An ordered alloy with Be substituting for 1 of 8 In atoms in indium phosphide (InP) (space group F-43m, no. 216) (neutral In7BeP8 cell of symmetry F-43m, in tension along [111], other stresses relaxed) was studied in HSE06 on r2SCAN geometries (remark: not checked against measurements; a rough estimate, from a coarse k-mesh; earlier instabilities weren't tested), where its ideal strength in tension, estimated at the strain where the r2SCAN stress peaks equals 10.9 GPa.
An ordered alloy with C substituting for 1 of 8 Al atoms in aluminum nitride (AlN) (space group P63mc, no. 186) (wurtzite structure, neutral Al7CN8 cell of symmetry Cm, in tension along [0001], other stresses relaxed) was studied in HSE06 on r2SCAN geometries (remark: not checked against measurements; the cell distorts with no load, and only one orientation of that was followed; earlier instabilities weren't tested), where its ideal strength in tension, estimated at the strain where the r2SCAN stress peaks equals 33.4 GPa.
silicon nitride (Si3N4) (space group P31c, no. 159) (α-Si3N4-type structure, in tension along [0001], other stresses relaxed) was studied in HSE06 on r2SCAN geometries (remark: the same calculation in r2SCAN missed its lab check), where its ideal strength in tension, estimated at the strain where the r2SCAN stress peaks equals 63.4 GPa.
An ordered alloy with S substituting for 1 of 16 W atoms in tungsten (W) (space group Im-3m, no. 229) (neutral W15S cell of symmetry P4mm, in tension along [100], other stresses relaxed) was studied in r2SCAN meta-GGA (remark: not checked against measurements; the cell distorts with no load, and only one orientation of that was followed; earlier instabilities weren't tested), where its tensile σ_ideal (first true-stress peak) equals 23.3 GPa, its engineering tensile strain at peak stress equals 11.2 % and its change in ideal tensile strength relative to the pure host equals -28.0 %.
Within RPBE, an ordered alloy with Mo substituting for 1 of 16 Cu atoms in copper (Cu) (space group Fm-3m, no. 225) (neutral Cu15Mo cell of symmetry Im-3m, in tension along [110], other stresses relaxed) (remark: not checked against measurements; earlier instabilities weren't tested) is found to have a tensile σ_ideal (first true-stress peak) of 3.98 GPa, an engineering tensile strain at peak stress of 6.8 % and a change in ideal tensile strength relative to the pure host of -10.2 %.
zirconium carbide (ZrC) (space group Fm-3m, no. 225) (in tension along [110], other stresses relaxed) was studied in RPBE (remark: the same calculation in r2SCAN missed its lab check; in r2SCAN an instability sets in before the peak), where its tensile σ_ideal (first true-stress peak) equals 48.4 GPa.
BP (space group F-43m) (in tension along [100], other stresses relaxed) was studied in DFT (PBEsol) (remark: the same calculation in r2SCAN missed its lab check; in r2SCAN an instability sets in before the peak), where its tensile σ_ideal (first true-stress peak) equals 70.0 GPa.
iridium monosilicide (IrSi) (space group Pnma, no. 62) (MnP-type structure, axes b < a < c, in tension along [100], other stresses relaxed) was studied in DFT (PBEsol) (remark: the same calculation in r2SCAN missed its lab check; the crystal gives way abruptly), where its tensile σ_ideal (first true-stress peak) equals 12.7 GPa.